DFT results

LDA predicts that a Si_N center in ordered Ga₀.₂₅Al₀.₇₅N (P-43m) (1-in-16 replacement) has a net spin moment of the cell of 1 μB and a largest spin moment on one atom of 0.195 μB. r2SCAN+rVV10 gives a Mn_Cu center in GaCuSiO₄ (Cc) (1-in-6 replacement) (remark: doubtful: the moment doesn't fit the electron count, so bands are partly filled on this k-mesh) a net spin moment of the cell of 4.787 μB and a largest spin moment on one atom of 3.985 μB. r2SCAN gives a Hf_Nb center in lithium niobium bismuth oxide (Li₂NbBiO₆) (R3) (1-in-4 replacement) a net spin moment of the cell of 1 μB and a largest spin moment on one atom of 0.136 μB. PBE+D3 predicts that a Ba_K center (9-fold site) in potassium mercury phosphide (K₄HgP₂) (R-3m) (+0.8% equibiaxial strain parallel to (0001), Ba doping level 6.25%) (remark: doubtful: the moment doesn't fit the electron count, so bands are partly filled on this k-mesh) has a net spin moment of the cell of 0.700 μB and a largest spin moment on one atom of 0.120 μB. PBE predicts that a Hᵢ⁰ center in calcium magnesium arsenide (CaMg₂As₂) (P-3m1) (30-atom supercell) (remark: doubtful: the moment doesn't fit the electron count, so bands are partly filled on this k-mesh) has a net spin moment of the cell of 0.892 μB and a largest spin moment on one atom of 0.099 μB. PBEsol predicts that Cd substituting for In in InGa2AlAs4 (P-4m2) (1 in 4) (remark: doubtful) has a net spin moment of the cell of 0.248 μB and a largest spin moment on one atom of 0.023 μB. r2SCAN predicts that an Al_Si center in ordered Ge₀.₅Si₀.₅O₂ (Cc) (16.7% Al doping) has a net spin moment of the cell of 1 μB and a largest spin moment on one atom of 0.284 μB. PBE gives V substituting for W (site 1 of 2) in MgZnW2O8 (P2) (1 in 8) a net spin moment of the cell of 1 μB and a largest spin moment on one atom of 0.159 μB. PBE gives a Ti_Al center (next to 4 P) in Al₃P₂As (P3m1) (1-in-12 replacement) a net spin moment of the cell of 1 μB and a largest spin moment on one atom of 0.629 μB. PBE+D4 gives Br substituting for S (next to 3 Ga and 1 Li) in LiGaS2 (R3m) (25% Br) (remark: doubtful: the moment doesn't fit the electron count, so bands are partly filled on this k-mesh) a net spin moment of the cell of 0.791 μB and a largest spin moment on one atom of 0.370 μB. PBE predicts that Ge substituting for Sb in trigonal Cs3Sb2Br9 (P-3m1) (1 in 4) (remark: doubtful: the moment doesn't fit the electron count, so bands are partly filled on this k-mesh) has a net spin moment of the cell of 0.556 μB and a largest spin moment on one atom of 0.077 μB. PBEsol predicts that a Ru_Co center in half-Heusler BiCoHf (F-43m) (1-in-8 replacement) (remark: doubtful) has a net spin moment of the cell of 0.274 μB and a largest spin moment on one atom of 0.019 μB.